Computed values

Crystal & Symmetry & Case & Method & Mean distance to the nearest neighbour [Å] & Distance between the film's outermost nuclei [Å] & Shortest distance between two atoms [Å] \\
\hline
NbRh8 & I4/mmm & (110) surface, 11.4 Å film & r2SCAN meta-GGA & 2.665 & 9.448 & 2.651 \\
(100) LaNb₂Al₄ surface & I4/mmm & slab thickness = 10.5 Å & r2SCAN meta-GGA & 2.755 & 9.588 & 2.647 \\
BaAg5Zn2 & Immm & (010) surface, 11.4 Å film & r2SCAN meta-GGA & 2.698 & 10.12 & 2.530 \\
(001) Ba₄AgGe surface & C2/c & slab thickness = 12.3 Å & r2SCAN meta-GGA & 3.264 & 10.75 & 3.091 \\